First-principles data

Calculations on a Hf interstitial in dihafnium silicide (Hf2Si) (I4/mcm, tetragonal) with PBEsol (remark: the same calculation in r2SCAN missed its lab check on diffusion in compounds; a lower path may exist) yield a basal-plane migration energy of 0.17 eV, an Ea for diffusion in the a–b plane, formation energy included, stoichiometric material at 300 °C of 7.17 eV, an activation energy for migration along [001] of 0.60 eV and an activation enthalpy for diffusion parallel to c, ΔHf + ΔHm, at stoichiometry and 300 °C of 7.60 eV.